First-principles data

MACE-MPA-0 (machine-learned potential) predicts that RuPdMgGe₂ [#119] has a shear modulus (VRH average) of 9.35 GPa, a Hill-averaged Young's modulus of 27.29 GPa, an elastic modulus C11 of 136.4 GPa, an elastic modulus C12 of 103.0 GPa, an elastic modulus C13 of 99.31 GPa and an elastic modulus C33 of 146.3 GPa.
r²SCAN predicts that In8As3Sb5 [C222] has a mean atomic volume of 26 Å3/atom.
MS-PBEl predicts that In₂KCsO₂ [#8] has a hole effective mass (harmonic mean over directions) of 1.132 m0.
r²SCAN predicts that orthorhombic perovskite SZO [#62] (+3% equibiaxial strain in (100)) (remark: doubtful) has a hole effective mass (harmonic mean over directions) of 2.401 m0.